Calculated properties

NbSeI<sub>2</sub>, two-dimensional crystal, isotropic in-plane strain of +2.4%
functional: HSE
electron affinity: 4.3 eV

WMoTe<sub>4</sub>, two-dimensional crystal
functional: GGA-PBEsol
electron affinity: 3.7 eV

BiSbSe<sub>2</sub>Te, two-dimensional crystal
functional: GGA-PBE
electron affinity: 4.8 eV

ScSbSeTe<sub>2</sub>, two-dimensional crystal
functional: vdW-DF-cx
remark: doubtful
electron affinity: 4.7 eV

bismuth oxide bromide (BiOBr), two-dimensional crystal
functional: HSE
electron affinity: 4.5 eV

CdHgBr<sub>4</sub>, two-dimensional crystal
functional: GGA-PBE
electron affinity: 4.9 eV

SnGeBi<sub>4</sub>Te<sub>8</sub>, two-dimensional crystal, uniaxially strained in-plane by -1%, normal to a shortest lattice vector
functional: optB86b-vdW
remark: doubtful
electron affinity: 4.9 eV

Sb2SeTe2, sheet, -0.8% biaxial strain in its plane
functional: GGA-PBEsol
remark: doubtful
electron affinity: 4.0 eV